(111) face of TiN with NH filling all positions of the missing next nitrogen layer, Si atom (in SiH3; bonded to 3 H, and to N of the surface) of the adsorbed product of the step N-H* + SiH3(NiPr2) → N-SiH3* + HNiPr2, adsorption density 1.08 nm⁻²; RPBE ΔSCF on r²SCAN+rVV10 geometries (remark: its lab check passed, but had no case like this; an idealized termination; the product may have lower forms; the hole is probably overscreened in this small cell); BE(Si 2p3/2) relative to the Fermi edge with single-line experimental calibration 100.97 eV